Computed values

Calculations on P at the Σ11 (113)[1-10] symmetric tilt grain boundary of fcc Cu (substitutional at a Cu site 1.2 Å from the GB plane, one solute per 0.85 nm²) with r²SCAN (remark: this method missed its lab check) yield a segregation energy from a substitutional site in bulk Cu (negative if bound) of -0.25 eV.